The reaction [C2H5S]* + Ru(tmm)(CO)3 → [C2H5S]Ru(tmm)(CO)2* + CO (Ru(tmm)(CO)3 = tricarbonyl(trimethylenemethane)ruthenium) at a full inhibitor layer of diethyl sulfide (bound by Et2S → C2H5S* + C2H5*; 2.2 per nm²) on clean TiN(100) (1.78 nm² supercell, gas pressure 10 Pa) was studied in transition-state theory on rev-vdW-DF2//r²SCAN+rVV10 (remark: not checked against measurements; a higher saddle may lie on the way; an unconfirmed saddle; with estimated vibrations), where its log10 of the reaction probability per surface collision at 250 °C equals -16.4. Within ωB97M-V//r²SCAN+rVV10, HfCl4 adsorbed on a full inhibitor layer of FC6H4NH2 (bound by FC6H4NH2 + OH* → C6H5NF* + H2O; 3.3 per nm²), less one molecule per cell, on a-HfO2 with an OH site density of 6.7 sites/nm² (slab cell with a surface area of 1.19 nm²) (remark: not checked against measurements; includes a rearrangement of the surface; one patch of a glass that a learned potential made) is found to have a non-dissociative adsorption energy (negative if bound) of -3.03 eV. Within transition-state theory on rev-vdW-DF2//r²SCAN+rVV10, the reaction O-H* + GaMe3 → O-GaMe2* + CH4 (GaMe3 = trimethylgallium) at a full inhibitor layer of (dimethylamino)trimethylsilane (bound by SiMe3(NMe2) + H* → SiC3H9* + C2H7N; 2.8 per nm²), less one molecule per cell, on a-SiO2 with an OH site density of 4.1 sites/nm² (1.45 nm² supercell, gas pressure 10 Pa) (remark: not checked against measurements; one patch of a glass that a learned potential made; the slab has a lower form; with estimated vibrations) is found to have a common logarithm of the net per-site reaction rate in s⁻¹ at 150 °C, competition from other reactions ignored of -6.6, a common logarithm of the net per-site reaction rate in s⁻¹ at 250 °C, competition from other reactions ignored of -5.7 and a common logarithm of the net per-site reaction rate in s⁻¹ at 350 °C, competition from other reactions ignored of -5.1. Tetrakis(dimethylamido)hafnium adsorbed on a full inhibitor layer of (3-aminopropyl)triethoxysilane (bound by APTES → SiC7H18NO2* + C2H5O*; 1.3 per nm²), less one molecule per cell, on bare W(110) (1.48 nm² cell, gas at 10 Pa) was studied in transition-state theory on r²SCAN+rVV10 (remark: not checked against measurements; the inhibitors move aside, over an unknown barrier; with estimated vibrations), where its log10(equilibrium coverage) of the molecularly adsorbed species at 250 °C, as a fraction of sites and with reactions neglected equals 0.0. The reaction [C4H9S]* + AlEt3 → Et* + [C4H9S]AlEt2 (AlEt3 = triethylaluminium) at a full inhibitor layer of butanethiol (bound by BuSH → C4H9S* + ½ H2; 5.7 per nm²), less one molecule per cell, on bare Ru(0001) (1.57 nm² cell, gas at 10 Pa) was studied in transition-state theory on rev-vdW-DF2//r²SCAN+rVV10 (remark: not checked against measurements; no saddle was found; the products lie above the transition state; with estimated vibrations), where its common logarithm of the net per-site reaction rate in s⁻¹ at 150 °C, competition from other reactions ignored equals -10.9, its common logarithm of the net per-site reaction rate in s⁻¹ at 250 °C, competition from other reactions ignored equals -9.2 and its common logarithm of the net per-site reaction rate in s⁻¹ at 350 °C, competition from other reactions ignored equals -8.1.